## Pr2SnGe2 (P4/mbm)
MACE-MPA-0 (machine-learned potential) results
mean atomic volume: 25.5 Å^3/atom

## hexagonal BaNi2Al9 (P6/mmm)
DFT (PBE) results
remark: doubtful: it includes the strain energy of another functional's geometry
enthalpy of formation: -0.37 eV atom⁻¹

## trigonal MgGeN2 (magnesium germanium nitride) (P3m1), In_Ge, under +2% of biaxial strain in the (0001) plane (on the ordered crystal's own axes), 1 in 9
DFT (PBEsol) results
M_tot per cell: 0.998 Bohr magnetons
maximum site-projected spin moment: 0.258 Bohr magnetons

## Sn4Se7S (P3m1)
r²SCAN+rVV10 results
directional harmonic mean hole mass ⟨1/m_h*⟩⁻¹: 0.569 m_0
ΔH_mix relative to SnS2 (P-3m1) and SnSe2 (P-3m1): 3.307 meV atom⁻¹